Within GGA-PBEsol, Mg6SiCTe2 (space group Fm-3m) (remark: doubtful: the cell and its end members may not have kept one structure) is found to have a mixing enthalpy with respect to Pm-3m Mg3CTe and Pm-3m Mg3SiTe of -32.51 meV atom⁻¹.